Calculations on the point defect $\mathrm{Si_{O}}$ (site 5 of 5) in yttrium oxyorthogermanate [C2/c, No. 15] (on 1 of 20 sublattice sites) with SevenNet-0 (machine-learned potential) yield a substitution energy of 6.82 eV.

Calculations on the point defect $\mathrm{Cr_{Ta}}$ in tantalum tetratelluride [Cccm, No. 66] (on 1 of 8 sublattice sites) with DFT (PBEsol) yield a substitution energy of 1.41 eV.